Simulation summary

Compound, Space group, Method, Compression modulus [GPa]
MgMo3S4, "P1, #1", r2SCAN+rVV10, 86
BaBe3O4, "P-62c, #190", r2SCAN meta-GGA, 144
Ti4Pt2CN2, P-3m1, r2SCAN meta-GGA, 237
Co9Se6S2, "Fm-3m, #225", r2SCAN meta-GGA, 57
Ni3GeSi5, "Cmce, #64", r2SCAN meta-GGA, 154
La3Mg3Ni2Ag, P-62m, DFT (PBEsol), 59
AlVW2O10, P-4, r2SCAN meta-GGA, 39
Sc2ZrO4, "Cmcm, #63", r2SCAN meta-GGA, 200